Calculated properties

When Vac(Si)× (site 1 of 2) in cubic silicon dioxide (SiO₂) (space group P2₁3) (24-atom cell) is calculated with PBE+D3(BJ), the total spin magnetic moment of the cell is 4 Bohr magnetons and the maximum spin magnetic moment on a single atom is 0.834 Bohr magnetons.
We ran PBE+D3 on S(Ga)× (site 3 of 4) in trigonal Ga₄TeSe₂S (space group P3m1) (32-atom cell) (remark: doubtful: the moment doesn't fit the electron count, so bands are partly filled on this k-mesh) and found that its total spin magnetic moment of the cell is 0.882 Bohr magnetons and its maximum spin magnetic moment on a single atom is 0.277 Bohr magnetons.
When I substituting for Se in marcasite-type FeSe2 (space group Pnnm) (1 in 16) is calculated with LDA (remark: doubtful: the moment doesn't fit the electron count, so bands are partly filled on this k-mesh), the total spin magnetic moment of the cell is 0.860 Bohr magnetons and the maximum spin magnetic moment on a single atom is 0.146 Bohr magnetons.
We ran PBEsol on Vac(Ge)× (site 2 of 2) in monoclinic Ge₃SiO₈ (space group P2/m) (48-atom cell) (remark: doubtful: the moment doesn't fit the electron count, so bands are partly filled on this k-mesh) and found that its total spin magnetic moment of the cell is 3.141 Bohr magnetons and its maximum spin magnetic moment on a single atom is 0.370 Bohr magnetons.
We ran RPBE on Vac(Sr)× in monoclinic SrTiGeO₅ (space group P2₁/c) (32-atom cell) (remark: doubtful) and found that its total spin magnetic moment of the cell is 2 Bohr magnetons.
When Vac(Si)× in β-silicon nitride (space group P6₃/m) (28-atom cell) is calculated with WC (remark: doubtful: the moment doesn't fit the electron count, so bands are partly filled on this k-mesh), the total spin magnetic moment of the cell is 3.873 Bohr magnetons and the maximum spin magnetic moment on a single atom is 0.800 Bohr magnetons.
When Li substituting for Zn in a sheet of ZnIn2S4 (1 in 4) is calculated with PBEsol (remark: doubtful: the moment doesn't fit the electron count, so bands are partly filled on this k-mesh), the total spin magnetic moment of the cell is 0.741 Bohr magnetons and the maximum spin magnetic moment on a single atom is 0.113 Bohr magnetons.
When N substituting for O in monoclinic NaOH (space group P21/m) (1 in 8) is calculated with LDA, the total spin magnetic moment of the cell is 1 Bohr magnetons and the maximum spin magnetic moment on a single atom is 0.558 Bohr magnetons.
We ran r2SCAN on a neutral Si vacancy (site 8 of 9) in GeSi3 (space group P3m1) (36-atom cell) (remark: doubtful) and found that its total spin magnetic moment of the cell is 0.125 Bohr magnetons and its maximum spin magnetic moment on a single atom is 0.016 Bohr magnetons.
When Vac(N)× (site 1 of 2) in beta-tin(IV) nitride (space group P6₃/m) (28-atom cell) is calculated with PBE+D3(BJ) (remark: doubtful), the total spin magnetic moment of the cell is 0.183 Bohr magnetons and the maximum spin magnetic moment on a single atom is 0.018 Bohr magnetons.
We ran PBE+D3(BJ) on Cᵢ× in zincblende silicon carbide (54-atom cell) (remark: doubtful: the moment doesn't fit the electron count, so bands are partly filled on this k-mesh) and found that its total spin magnetic moment of the cell is 0.963 Bohr magnetons and its maximum spin magnetic moment on a single atom is 0.164 Bohr magnetons.
We ran PBE on Vac(Ti)× (site 1 of 5) in triclinic La₄Ti₅Te₃O₂₄ (space group P1) (36-atom cell) and found that its total spin magnetic moment of the cell is 2 Bohr magnetons and its maximum spin magnetic moment on a single atom is 0.622 Bohr magnetons.
We ran PBE+D3(BJ) on P substituting for Se (next to 1 As and 2 Hg) in Hg3AsSe4I (space group P63mc) (1 in 16) and found that its total spin magnetic moment of the cell is 1 Bohr magnetons and its maximum spin magnetic moment on a single atom is 0.148 Bohr magnetons.
We ran PBE on Vac(S)× in a sheet of HfSSe (under +2.4% of biaxial strain in its plane, 36-atom cell) (remark: doubtful: the moment doesn't fit the electron count, so bands are partly filled on this k-mesh) and found that its total spin magnetic moment of the cell is 0.772 Bohr magnetons and its maximum spin magnetic moment on a single atom is 0.060 Bohr magnetons.
We ran r2SCAN on Vac(Cu)× (site 1 of 2) in monoclinic Cu₄InGa₃O₈ (copper indium gallium oxide) (space group P2/m) (32-atom cell) (remark: doubtful) and found that its total spin magnetic moment of the cell is 1 Bohr magnetons.
We ran PBE+D3 on C(N) in rhombohedral GaAlN₂ (gallium aluminum nitride) (space group R3̄m) (12.5% C) (remark: doubtful) and found that its total spin magnetic moment of the cell is 0.175 Bohr magnetons and its maximum spin magnetic moment on a single atom is 0.027 Bohr magnetons.
We ran PBE on Bi substituting for Se in Zn2SeTe (space group R3m) (25% Bi) (remark: doubtful) and found that its total spin magnetic moment of the cell is 0.250 Bohr magnetons and its maximum spin magnetic moment on a single atom is 0.067 Bohr magnetons.
We ran PBEsol on N(C) (site 4 of 5) in rhombohedral TiSi₄C₅ (space group R3m) (6.67% N) (remark: doubtful) and found that its total spin magnetic moment of the cell is 1.001 Bohr magnetons and its maximum spin magnetic moment on a single atom is 0.206 Bohr magnetons.
We ran PBE on Ga substituting for Ti in cubic SrTiO3 (space group Pm-3m) (1 in 8) (remark: doubtful) and found that its total spin magnetic moment of the cell is 0.262 Bohr magnetons and its maximum spin magnetic moment on a single atom is 0.022 Bohr magnetons.
When Vac(Mg)× (site 2 of 2) in trigonal Mg₄GeSiO₈ (space group P3m1) (28-atom cell) is calculated with r2SCAN, the total spin magnetic moment of the cell is 2 Bohr magnetons and the maximum spin magnetic moment on a single atom is 0.326 Bohr magnetons.
We ran r2SCAN on N(S) (site 1 of 3) in trigonal Sn₂PtS₆ (tin platinum sulfide) (space group P3̄m1) (1 in 24) (remark: doubtful) and found that its total spin magnetic moment of the cell is 1 Bohr magnetons.
We ran r2SCAN on Sb(Sn) in monoclinic Sn₂GeSiO₈ (space group C2) (1 in 4) and found that its total spin magnetic moment of the cell is 1 Bohr magnetons and its maximum spin magnetic moment on a single atom is 0.230 Bohr magnetons.
When a neutral W interstitial in WO3 (space group P4/nmm) (32-atom cell) is calculated with PBE (remark: doubtful: the moment doesn't fit the electron count, so bands are partly filled on this k-mesh), the total spin magnetic moment of the cell is 2.819 Bohr magnetons and the maximum spin magnetic moment on a single atom is 1.810 Bohr magnetons.
When Hᵢ× in orthorhombic caesium selenide (Cs₂Se) (space group Pnma) (24-atom cell) is calculated with PBEsol, the total spin magnetic moment of the cell is 1 Bohr magnetons and the maximum spin magnetic moment on a single atom is 0.185 Bohr magnetons.